Simulation summary

| Compound | Space group | Case | Theory | Result |
|---|---|---|---|---|
| Sc4PSeS2 | P2/m | - | PET-OMat-S (machine-learned potential) | Voigt–Reuss–Hill shear modulus 52.31 GPa; E_VRH 131.6 GPa; isotropic Poisson ratio (VRH) 0.258; longitudinal wave velocity of the polycrystalline aggregate 6.404 km s⁻¹; transverse acoustic velocity v_T in polycrystalline form 3.657 km s⁻¹; Debye characteristic temperature from elastic data 455.2 K |
| MnFeIr2Co2In2 | P-4m2 | P-4m2 chemical order, 33% hetero-pairs | PBEsol | electronic DOS in a window of about ±0.4 eV centered on the Fermi energy 0.580 states/eV per atom; spin polarization around the Fermi energy 12.80 %; maximum site-projected spin moment 3.024 μB; energy measured from that of the P-4m2 ordering with an unlike-pair fraction of 100% -25.79 meV per atom |